Li₂CoP₂O₇ (C2/c) was studied in r2SCAN+U, where its computed band gap Eg equals 3.65 eV. Within HSE06 hybrid DFT, ordered Rb₀.₅K₂.₅Bi (P3m1) is found to have a computed band gap Eg of 0.48 eV. Within HSE06 hybrid DFT, Pu₂Br₃F (C2/m) is found to have a computed band gap Eg of 0.27 eV. NaGeAsSe₃ (P2₁/m) was studied in HSE06 hybrid DFT, where its computed band gap Eg equals 1.21 eV. CuHfF₆ (C2/m) was studied in r2SCAN+U, where its computed band gap Eg equals 3.05 eV. TlMn2Se4 (P2/m) was studied in HSE06 hybrid DFT, where its computed band gap Eg equals 0.00 eV. Within HSE06 hybrid DFT, GaPO2S2 (C2) is found to have a computed band gap Eg of 4.23 eV. Within HSE06 hybrid DFT, Ba₂Cd(BO₃)₂ (C2/m) is found to have a computed band gap Eg of 5.04 eV.